DFT results

Q: What does HSE06 give for a single H2O inserted into amorphous In-Ga-Zn oxide (1:3:2 cation ratio) as an intact molecule or an OH pair (at a site beside a void where it rests at charge 0 as two hydroxyls, with O bonded to Ga at 1.94 Å, In at 2.32 Å, and O bonded to Ga at 1.89 Å, In at 2.17 Å) (remark: a learned potential made the glass; not checked against measurements, and a related check on crystals missed; one site in one model)?
A: The energy as two hydroxyls less that as the whole molecule is -0.17 eV.

Q: What does r2SCAN give for a single H2O inserted into amorphous In-Ga-Zn oxide (2:1:2 cation ratio) as an intact molecule or an OH pair (averaged over sites neighbouring voids) (remark: a learned potential made the glass; not checked against measurements, and a related check on crystals missed)?
A: The energy as two hydroxyls less that as the whole molecule is -0.22 eV.

Task: estimate the HISS result for a single H2O inserted into amorphous In-Ga-Zn oxide (2:1:3 cation ratio) as an intact molecule or an OH pair (at a site beside a void where it rests at charge 0 as two hydroxyls, with O bonded to Zn at 2.03 Å, Zn at 2.23 Å, In at 2.27 Å, and O bonded to Ga at 1.89 Å, Zn at 1.99 Å, Zn at 2.20 Å) (remark: a learned potential made the glass; not checked against measurements, and a related check on crystals missed; one site in one model; includes a lasting rearrangement of the glass).
Answer: energy as two hydroxyls less that as the whole molecule -2.10 eV

Q: What does r2SCAN give for one added water molecule (whole or as two hydroxyls) in amorphous InGaZnO4 of low density (4.75 g/cm³) (at a site beside a void where it rests at charge 0 as two hydroxyls, with O bonded to Zn at 2.08 Å, In at 2.22 Å, Zn at 2.23 Å, and O bonded to Zn at 2.01 Å, In at 2.36 Å, In at 2.37 Å) (remark: a learned potential made the glass; not checked against measurements, and a related check on crystals missed; one site in one model)?
A: The energy as two hydroxyls less that as the whole molecule is -0.55 eV.